* orthorhombic CdTi<sub>2</sub>O<sub>5</sub> (Cmcm): SevenNet-0 (machine-learned potential) highest zone-centre vibration of the computed cell 947.6 cm⁻¹
* tetragonal Ti<sub>2</sub>WCu (P4/mmm): DFT-PBEsol (remark: without LO-TO splitting) highest zone-center phonon frequency 297 cm-1
* CrB-type scandium monosilicide (Cmcm), at 5 GPa: DFT-r2SCAN longest distance from Sc to its first shell of neighbours 2.913 Å, change in volume -4.202 %
* tetragonal HfZrCu (P4/nmm): DFT-PBEsol phonon-limited resistivity at 300 K 28.0 μΩ cm
* monoclinic GaAl<sub>2</sub>BN<sub>4</sub> (Pm): DFT-HSE06 transverse speed of sound in a polycrystal 5.597 km/s, elastic Debye temperature 878.4 K
* tetragonal AlB<sub>2</sub>N<sub>3</sub> (I-4m2), at 6 GPa: DFT-r2SCAN lowest optical phonon at the zone centre (negative if imaginary) 345.4 cm⁻¹, mean lattice thermal conductivity at 300 K 211.0 W/(m K), lattice thermal conductivity across the c axis at 300 K 243.3 W/(m K), mean lattice thermal conductivity at 300 K with a single isotope of each element 227.5 W/(m K)
* triclinic Zr<sub>2</sub>Ta<sub>3</sub>Nb<sub>3</sub>O<sub>12</sub> (P1): SevenNet-0 (machine-learned potential) formation energy -2.63 eV/atom
* triclinic CsNbOBrCl<sub>3</sub> (P1): r2SCAN-L volume 28.0 Å³/atom
* rhombohedral Zr<sub>2</sub>In<sub>2</sub>N (R-3m): r2SCAN+D3(BJ)-ATM density of states within about 0.2 eV of the Fermi level 0.432 states/eV per atom
* tetragonal MgPd<sub>5</sub>As (P4/mmm): DFT-PBEsol elastic constant C33 220.1 GPa, elastic constant C44 72.37 GPa, Poisson's ratio (Hill average) 0.327, longitudinal speed of sound in a polycrystal 4.984 km/s, transverse speed of sound in a polycrystal 2.529 km/s, elastic Debye temperature 338.9 K
* trigonal Ga<sub>3</sub>P<sub>2</sub>Bi (P3m1), on the lattice of Ga3P2Sb: DFT-r2SCAN mean distance to the nearest neighbour 2.389 Å, mean distance from the Bi site to its 4 nearest neighbours 2.610 Å
* rhombohedral Cd<sub>3</sub>HgS<sub>2</sub>Se<sub>2</sub> (R3m): DFT-r2SCAN hole mass (harmonic mean over directions) 0.192 m_e
* rhombohedral lead monosulfide (R3m): DFT-HSE06 calculated band gap 2.11 eV; vs measured: PbS (phase not stated): band gap = 0.41 eV (direct, bulk)
* RuInNaH₆ (P312, no. 149): DFT-r2SCAN elastic constant C33 42.63 GPa, elastic constant C44 8.81 GPa, Poisson's ratio (Hill average) 0.309, longitudinal speed of sound in a polycrystal 4.173 km/s, transverse speed of sound in a polycrystal 2.192 km/s, elastic Debye temperature 326.3 K
* orthorhombic LaYC<sub>4</sub> (Cmmm): DFT-r2SCAN volume 15.6 Å³/atom
* SrScIr4 (F-43m), on the lattice of SrYIr4: DFT-r2SCAN (remark: without LO-TO splitting) highest zone-center phonon frequency 199 cm-1